DFT results

| Compound | Case | Theory | Remark | Result |
|---|---|---|---|---|
| slab model of the orthorhombic Pca21 ZrO2 (011) surface (free-standing, 8 cation layers) | c-axis polarization, 1 HCl added to each side of the slab, in-plane cell area 38 Å² | r2SCAN on r2SCAN+rVV10 geometries | not checked against measurements; includes the effect of the field from its faces' net charge; it may have no barrier to the lower form; only metastable | surface excess energy per unit area relative to the parent crystal and gaseous HCl at 0 K, averaged over both sides 0.736 J/m2; E_form from bulk monoclinic P21/c and free molecular HCl at 0 K 267.3 meV per cation |
| free-standing (110) slab of tetragonal (P42/nmc) HfO2 with 6 cation layers | indexing cell 3.6 Å × 3.6 Å × 5.2 Å, HCl uptake of 1 per 26 Å² per side | r2SCAN+rVV10 | not checked against measurements; the film left that phase as it relaxed, and what it became depends on the search | surface excess energy per unit area relative to the parent crystal and gaseous HCl at 0 K, averaged over both sides 0.321 J/m2; E_form from bulk monoclinic P21/c and free molecular HCl at 0 K 214.5 meV per cation |
| slab model of the orthorhombic Pca21 Hf0.5Zr0.5O2 (001) surface (free-standing, 6 cation layers) | alternating hafnium and zirconium planes, polar c axis, oxygen replaced with fluorine in a 1:2 ratio, 1 O replaced for every 26 Å² of each face, faces designated by the polarization as cut | one-shot HSE06 on r2SCAN+rVV10 orbitals and geometries | not checked against measurements; the film left that phase as it relaxed, and what it became depends on the search | slab excess energy over the bulk crystal and isolated HF and H2O at 0 K, divided by the combined area of both faces -0.086 J/m2; E_rel w.r.t. bulk monoclinic P21/c, HF(g) and H2O(g) at 0 K 43.0 meV per cation |